r2SCAN+rVV10 predicts that F10SbTa in P-1 has a hydrostatic pressure coefficient of the energy gap of -50.0 meV/GPa, a calculated V(dE_g/dV) of 0.79 eV, a calculated rate of change of the minimum vertical gap with the natural logarithm of volume of 0.82 eV and a modulus of hydrostatic compression of 15.8 GPa.
r2SCAN+rVV10 predicts that GaLaSb2 in P6/mmm has a small-sphere absorption in water over the 400–700 nm range of 16 μm²/μm³ and a small-sphere absorption in water over the 700–1350 nm range of 5.0 μm²/μm³.
r2SCAN+U gives RaMn2Cm2O7 in I4/mmm a plasma energy ħω_p of 2.26 eV, an rms Fermi velocity ⟨v_F²⟩^(1/2) of 5.77 ×10⁵ m/s, a figure of merit ρ0λ of 57.2 ×10⁻¹⁶ Ω m², a lowest plasma frequency ωp of 0.02 eV, a highest plasma frequency ωp in any direction of 2.77 eV and a best-axis ρλ of 38.1 ×10⁻¹⁶ Ω m².
DFT (r2SCAN) gives AgF11NaZr2 in P-1 a single-crystal elastic constant C44 of 26.2 GPa, a single-crystal elastic constant C55 of 29.0 GPa, a single-crystal elastic constant C66 of 33.2 GPa, a single-crystal elastic constant C14 of 1.2 GPa, a single-crystal elastic constant C15 of -1.0 GPa and a single-crystal elastic constant C16 of -2.8 GPa.
hybrid DFT (HSE06) gives Ag2TeO3 in C2/m a calculated minimum direct energy gap of 3.28 eV, a calculated band gap with SOC of 3.09 eV and a calculated smallest same-k valence-to-conduction gap with SOC of 3.19 eV.
DFT (r2SCAN) gives GaNi3 in Pm-3m a plasma energy ħω_p of 4.29 eV, an rms Fermi velocity ⟨v_F²⟩^(1/2) of 3.96 ×10⁵ m/s, a figure of merit ρ0λ of 11.8 ×10⁻¹⁶ Ω m² and a charge-current spin polarization Pj of 4 %.
r2SCAN with spin–orbit coupling gives RbSSe3 in P-1 a hole-band spin splitting of 0.00 meV, a coefficient α of the SOC-induced valence-band spin splitting of 0.00 eV Å, a spin splitting ΔCB of 0.00 meV and a conduction band spin splitting parameter αc of 0.00 eV Å.
DFT (r2SCAN) predicts that L12 NaPb3 has an intensity reflection coefficient at 450 nm of 79 %, an intensity reflection coefficient at 550 nm of 84 %, an intensity reflection coefficient at 633 nm of 85 % and an intensity reflection coefficient at 650 nm of 85 %.
DFT (r2SCAN) gives Cu2GaLaO7Sr2 in Ima2 a ΔE to next VB (same spin) of 0.00 eV.
DFT (r2SCAN) gives IrNbTiV in F-43m a small-sphere absorption in water over the 400–700 nm range of 10 μm²/μm³ and a small-sphere absorption in water over the 700–1350 nm range of 3.1 μm²/μm³.
DFT (r2SCAN) gives CuIrNi in Cmcm an average Ni Bader charge of 0.18 e, an average Ir Bader charge of -0.31 e and an average Cu Bader charge of 0.13 e.
DFT (r2SCAN) predicts that IrNiRh6 in P4/mmm has an occupation n_3d per Ni atom of 8.7, an occupied Ni 3d band center relative to the Fermi level of -2.07 eV, an occupation n_4d per Rh atom of 8.2, an occupied Rh 4d band center relative to the Fermi level of -3.13 eV, an occupation n_5d per Ir atom of 7.8 and an occupied Ir 5d band center relative to the Fermi level of -3.74 eV.
r2SCAN shifted to the HSE06 gap with spin–orbit coupling gives CsI3K2 in Immm a long-wavelength index of refraction of 1.72, an ε∞ of 2.94, a n(589 nm) of 1.75, a long-wavelength birefringence of 0.003, a birefringence at 589 nm of 0.004 and an Abbe number of 26.
r2SCAN shifted to the HSE06 gap gives Li4GeO4 (lithium orthogermanate) in Cmcm a direct optical absorption onset E_onset at 1 μm⁻¹ of 6.24 eV, a calculated energy difference ΔE (absorption onset minus band gap) of 0.05 eV, a direct optical absorption onset E_onset at 10 μm⁻¹ of 6.75 eV, a direct optical absorption coefficient α at λ = 589 nm of 0.00 per μm and a maximum theoretical PV efficiency for a 0.5-micrometer-thick absorber (direct absorption only) of 0.0 %.
DFT (r2SCAN) predicts that ordered CaIn2.5Ga0.5 in I4/mmm has an occupation n_5s per In atom of 1.3, an occupied In 5s band center relative to the Fermi level of -5.13 eV, an occupation n_5p per In atom of 2.1, an occupied In 5p band center relative to the Fermi level of -2.78 eV, an occupation n_4s per Ga atom of 1.4 and an occupied Ga 4s band center relative to the Fermi level of -5.44 eV.
hybrid DFT (HSE06) predicts that C19H15ClN2O in P-1 has a calculated energy band gap of 3.02 eV.